Calculated properties

| Compound | Space group | System | Functional | Remark | Result |
|---|---|---|---|---|---|
| CH2CCH2 adsorbed on the (100) facet of RuAl with Al as the terminating layer | - | - | optB88-vdW//rev-vdW-DF2 | the same calculation in rev-vdW-DF2 missed its lab check | adsorption energy ΔE_ads (exothermic negative) -1.83 eV; formation energy referenced to gas-phase CH4 and H2 2.82 eV |
| a-InGaZnO4 obtained at a quenching rate of 270 K ps⁻¹ | - | Ga atom (bonded to 4 O; 3.17 Å from the defect) at interstitial H (charge -1; as H on metal; nearest metals Zn at 1.6 Å, In at 1.8 Å, Zn at 3.0 Å, Ga at 3.2 Å and In at 3.3 Å) | r2SCAN meta-GGA | such values missed their lab check; a learned potential made the glass; usually not the lowest form at this charge; includes a lasting rearrangement of the glass | ⁷¹Ga QCC (C_Q) -21.0 MHz; asymmetry parameter of the nuclear quadrupole interaction 0.25 |
| the aqueous cleavage of the Ti-N bond of Ti(OOH)(OH)2-NHTi(OH)3 (a cluster model of titanium nitride in peroxide) by OH⁻ | - | 3 further explicit waters, etchant at 1 mol/L, hydrolysis | ωB97M-V/C-PCM//B3LYP-D4 | this method missed its lab check; the metal has fewer neighbors than in many solids, so may react far more easily than its film; the metal may hold too few waters; ωB97M-V's barriers on metals are below measured ones; forms with a further bridge, which can be much lower, were left out | Gibbs energy of activation at 25 °C taken as the largest increase from the reactants or any preceding minimum 1.1 kJ mol⁻¹; common logarithm of the transition-state theory (TST) rate per bond per second in 1 molar etchant at 25 °C 12.6 |
| IrH(PF3)4 adsorbed on Ir(111) precovered with 5.6 CO per nm² | - | 1.61 nm² cell | r2SCAN+rVV10//rev-vdW-DF2 | the same calculation in rev-vdW-DF2 missed its lab check on clean surfaces; an adsorbed state may be short-lived | adsorption energy ΔE_ads (exothermic negative) -0.81 eV; ΔΔE_ads vs. clean surface (positive = weaker binding) 0.15 eV |
| fragmentation of WS into tungsten and sulfur atoms in the vapor phase | - | - | CCSD(T)//ωB97X-D3(BJ) | not checked against measurements; some of this molecule's thresholds have a large triples correction; includes a large, rough spin-orbit shift; a ground state's spin is unsure | ΔE_diss(0 K) 5.15 eV |
| polar o-Hf0.5Zr0.5O2 with 6.25% of the cations replaced by Gd and 1.56% of the O sites left vacant as compensation | - | lattice-matched to the polar phase's (001) plane under -1% biaxial strain, own minimum-energy orientation, cation disorder from a single Hf15Zr15Gd2O63 SQS | r2SCAN+rVV10 | not checked against measurements | ΔE relative to the polar Pca2_1 film 0.0 meV per formula unit |
| Mo(110) bearing 3.6 terrace Cl per nm² | - | etch step *MoCl4 + *Cl → MoCl5(g) (the Mo is an adatom, and takes Cl from the terrace), cell area 1.12 nm² | r2SCAN+rVV10 | the open-shell product is less sure | zero-point energy correction to the reaction energy, products separated -0.03 eV |
| O-substituted wurtzite AlN (anion-site fraction 6.25%) with compensating cation vacancies (cation-site fraction 2.08%) | - | (0001) film at 0% biaxial strain, Al47N45O3 cell, single domain | DFT-LDA | not checked against measurements | elastic constant C11 378 GPa; elastic constant C12 138 GPa; elastic constant C13 110 GPa; elastic constant C33 351 GPa; elastic constant C44 111 GPa |
| bare TiN(100) | - | reaction [C4H9O3P]H* + Ru(EtCp)(dmpd) → [C4H9O3P]Ru(EtCp)* + Hdmpd (Ru(EtCp)(dmpd) = (2,4-dimethylpentadienyl)(ethylcyclopentadienyl)ruthenium) at a full inhibitor layer of butylphosphonic acid (bound by BuPO3H2 → PC4H10O3* + ½ H2; 5.6 per nm²), 1.78 nm² cell, gas at 10 Pa | transition-state theory on r2SCAN+rVV10 | not checked against measurements; from a constrained structure, not a true saddle; with estimated vibrations | log10 of the probability of reaction per gas-surface collision at 250 °C -85.2 |
| HF attack on a Si(NH2)3-NHCH3 cluster representing SiCN with Si–N bond rupture in aqueous medium | - | 1 M etchant, 3 more waters treated explicitly, associative channel | ωB97M-V/SMD//B3LYP-D4 | this method missed its lab check; ωB97M-V's Si-N barriers are far below those from measured etch rates | Gibbs energy of activation at 25 °C taken as the largest increase from the reactants or any preceding minimum 22.8 kJ mol⁻¹; common logarithm of the transition-state theory (TST) rate per bond per second in 1 molar etchant at 25 °C 8.8 |
| gas-phase reaction WEtF5 → WF5 + Et | - | - | a collision-limit estimate on CCSD(T)//PBE0-D3(BJ) | not checked against measurements | common logarithm of an upper bound on the high-pressure-limit rate constant in s⁻¹ at 200 °C -1.0; common logarithm of an upper bound on the high-pressure-limit rate constant in s⁻¹ at 300 °C 2.7; common logarithm of an upper bound on the high-pressure-limit rate constant in s⁻¹ at 400 °C 5.3 |
| a-HfO2/a-SiO2 stack | - | O atom (bonded to 1 Si at 1.63 Å and 2 Hf at 2.08 to 2.22 Å; 4.7 Å from the defect's centre; 1.0 Å into the amorphous HfO2 from the interface) at an O vacancy (charge -2; 3.1 Å into the amorphous SiO2 from the interface) in a stack | HSE06 hybrid DFT | one small model of the interface | ground-state intrinsic atomic orbital charge q_IAO of O -0.82 e |
| WP2 | C2/m | axes b < c < a | r2SCAN + Boltzmann transport with electron-phonon scattering | this method missed its lab check on Hall coefficients for a constant mean free path; so anisotropic that a polycrystal's value can lie far from the mean | ordinary R_H at 295 K (low-field limit, directional average, negative if electron-like) -4.17 ×10⁻¹⁰ m³/C; phonon-limited Hall mobility at 295 K from direction-averaged transport coefficients 8.5 cm2/V·s |
| Pca2_1 ZrO2 (011) slab in vacuum (8 cation layers) | - | polar axis ∥ c, double-sided NH3 adsorption at 3 per 38 Å² per face | LDA on r2SCAN+rVV10 geometries | not checked against measurements; includes the effect of the field from its faces' net charge; it may have no barrier to the lower form; only metastable | slab energy in excess of the bulk crystal and free NH3 at 0 K, divided by the total area of both surfaces 0.165 J m⁻²; relative energy (references: bulk monoclinic P21/c and free NH3, 0 K) 88.8 meV per cation |
| Al | Fm-3m | slip by 1/2[110] on (001) | RPBE on r2SCAN geometries | not checked against measurements | γ_us (normal relaxation only) 341 mJ/m² |
| product adduct in the gas-phase ligand-exchange reaction of IrF6 with SiH2Cl2 to give IrClF5 and SiH2ClF | - | S = 3/2 | ωB97X-D3(BJ) | - | silicon–fluorine distance for the bond that the reaction forms 1.58 angstrom; Mayer bond index of the Si-F bond that the reaction creates 1.17 |